Computed values

Task: estimate the VASP (PBEsol, Makov-Payne) result for a 4-fold vacancy next to a single Mg atom in polar HfO2 (Δμ(O) = −3 eV).
Answer: energy depth of the first captured electron 1.32 eV, first-electron optical trap depth 2.45 eV and correlation energy (U) 0.242 eV